Computed values

the reaction SiCl3OH* → SiCl2OH* + Cl* on Ru/Si-terminated CsCl-type RuSi(110) by harmonic transition-state theory on rev-vdW-DF2 (remark: this method missed its lab check on barriers) → lg(k_fwd/s⁻¹) at 200 °C 3.9, lg(k_fwd/s⁻¹) at 300 °C 5.3, lg(k_fwd/s⁻¹) at 400 °C 6.3, log10 of the reverse reaction rate per site in s⁻¹ at unit coverages and 300 °C -2.4, log10 γ at 300 °C, γ = reaction probability per gas-surface collision -7.3
N2 dissociation (N2* → 2 N*) on Rh(111) with 7.9 preadsorbed NH per nm², cell cross-section 1.01 nm^2 by harmonic transition-state theory on optB88-vdW//rev-vdW-DF2 (remark: the same calculation in rev-vdW-DF2 missed its lab check on clean surfaces' barriers; the layer rearranges into a higher form than its reference, and a lower one may exist) → lg(k_fwd/s⁻¹) at 200 °C -25.6, lg(k_fwd/s⁻¹) at 300 °C -19.1, lg(k_fwd/s⁻¹) at 400 °C -14.5, log10 of the reverse reaction rate per site in s⁻¹ at unit coverages and 300 °C -1.6, log10 γ (reaction probability per gas-phase collision with the surface, no blocking by the layer, 300 °C) -32.8
CH3C(CH)O* → CH3CO* + CH* on Ru(0001) by harmonic transition-state theory on r2SCAN+rVV10//rev-vdW-DF2 (remark: the same calculation in rev-vdW-DF2 missed its lab check on barriers) → lg(k_fwd/s⁻¹) at 200 °C 8.0, lg(k_fwd/s⁻¹) at 300 °C 8.8, lg(k_fwd/s⁻¹) at 400 °C 9.3, log10 of the reverse reaction rate per site in s⁻¹ at unit coverages and 300 °C 5.1
the reaction CC(O)CC(CF2)O* → CCCC(CF2)O* + O* on Al-terminated θ-CuAl2(001) by harmonic transition-state theory on rev-vdW-DF2 (remark: this method missed its lab check on barriers; the surface itself rearranges; only an estimate, as no saddle converged) → lg(k_fwd/s⁻¹) at 200 °C 7.7, lg(k_fwd/s⁻¹) at 300 °C 8.7, lg(k_fwd/s⁻¹) at 400 °C 9.4, log10 of the reverse reaction rate per site in s⁻¹ at unit coverages and 300 °C -6.0
the reaction cyclo[CH(O)CH2CHCHCHCHCH2CH]* + O* → cyclo[C(O)CH2CHCHCHCHCH2CH]* + OH* on Cu(111) by harmonic transition-state theory on rev-vdW-DF2 (remark: this method missed its lab check on barriers) → log10 k_fwd (s⁻¹ per site, unit coverages) at 200 °C 2.3, log10 k_fwd (s⁻¹ per site, unit coverages) at 300 °C 4.4, log10 k_fwd (s⁻¹ per site, unit coverages) at 400 °C 5.9, log10 of the reverse reaction rate per site in s⁻¹ at unit coverages and 300 °C -4.8
reaction Mo((CH3)3CN)2(N(CH3)2)2* + H* → Mo((CH3)3CN)2(N(CH3)2)* + HN(CH3)2* on Mo(110) precovered with 4.6 H per nm², cell cross-section 1.75 nm^2 by harmonic transition-state theory on rev-vdW-DF2 (remark: this method missed its lab check on clean surfaces' barriers; the barrier may be too low, as DFT didn't follow the whole path; DFT didn't follow the whole path; may be too fast, as any rise to the separated fragments isn't counted) → log10 k_fwd (s⁻¹ per site, unit coverages) at 200 °C -3.2, log10 k_fwd (s⁻¹ per site, unit coverages) at 300 °C -0.2, log10 k_fwd (s⁻¹ per site, unit coverages) at 400 °C 1.9
reaction NiO(dmap)* → NiO* + dmap* on Ni(111), dmap: 1-dimethylamino-2-propoxide by harmonic transition-state theory on rev-vdW-DF2 (remark: this method missed its lab check on barriers; the saddle has no imaginary mode on a rigid slab; DFT didn't follow the whole path) → lg(k_fwd/s⁻¹) at 200 °C 0.3, lg(k_fwd/s⁻¹) at 300 °C 2.4, lg(k_fwd/s⁻¹) at 400 °C 3.9, log10 of the reverse reaction rate per site in s⁻¹ at unit coverages and 300 °C 8.2
reaction of Al(N(CH3)2)3* with Ta(CH3)3Cl2* to form Al(N(CH3)2)3Cl* and Ta(CH3)3Cl* on Al-terminated Al3Ta(110) by harmonic transition-state theory on optB88-vdW//rev-vdW-DF2 (remark: the same calculation in rev-vdW-DF2 missed its lab check on barriers; an adsorbed state has a lower form, perhaps behind a barrier) → log10 k_fwd (s⁻¹ per site, unit coverages) at 200 °C 4.4, log10 k_fwd (s⁻¹ per site, unit coverages) at 300 °C 5.3, log10 k_fwd (s⁻¹ per site, unit coverages) at 400 °C 6.0
AlHF2(ads) → AlHF(ads) + F(ads) on Al-terminated Al3Ti(110) by harmonic transition-state theory on rev-vdW-DF2 (remark: this method missed its lab check on barriers) → lg(k_fwd/s⁻¹) at 200 °C 6.7, lg(k_fwd/s⁻¹) at 300 °C 7.8, lg(k_fwd/s⁻¹) at 400 °C 8.6, log10 of the reverse reaction rate per site in s⁻¹ at unit coverages and 300 °C 11.5, log10 γ at 300 °C, γ = reaction probability per gas-surface collision 0.0
formation of HCN* and an adsorbed hydrogen atom from CHNH* on silicon-terminated C49-type TiSi2(021) (Miller indices for a < c < b) by harmonic transition-state theory on rev-vdW-DF2 (remark: this method missed its lab check on barriers) → lg(k_fwd/s⁻¹) at 200 °C 6.0, lg(k_fwd/s⁻¹) at 300 °C 7.2, lg(k_fwd/s⁻¹) at 400 °C 8.0, log10 of the reverse reaction rate per site in s⁻¹ at unit coverages and 300 °C 4.4
reaction HiPr-amd* → iPr-amd* + H* on Si-terminated NiSi2(111), HiPr-amd: N,N'-diisopropylacetamidine, iPr-amd: N,N'-diisopropylacetamidinate by harmonic transition-state theory on optB88-vdW//rev-vdW-DF2 (remark: the same calculation in rev-vdW-DF2 missed its lab check on barriers) → lg(k_fwd/s⁻¹) at 200 °C 6.9, lg(k_fwd/s⁻¹) at 300 °C 8.0, lg(k_fwd/s⁻¹) at 400 °C 8.7, log10 of the reverse reaction rate per site in s⁻¹ at unit coverages and 300 °C 5.3, log10 γ at 300 °C, γ = reaction probability per gas-surface collision 0.0
*CH2CHO → *CH2CO + *H over Ir(111) by harmonic transition-state theory on r2SCAN+rVV10//rev-vdW-DF2 (remark: the same calculation in rev-vdW-DF2 missed its lab check on barriers) → lg(k_fwd/s⁻¹) at 200 °C 12.5, lg(k_fwd/s⁻¹) at 300 °C 12.6, lg(k_fwd/s⁻¹) at 400 °C 12.6, log10 of the reverse reaction rate per site in s⁻¹ at unit coverages and 300 °C 8.0